DFT (r2SCAN) predicts that GaAl2EuSi (I4mm) has a magnetic moment of 1.4 μB per atom.
DFT-PBEsol predicts that RhNaF6 (R-3) (biaxial ε∥ = -0.8%, (0001) plane) has a magnetic moment of 0.2 μB per atom.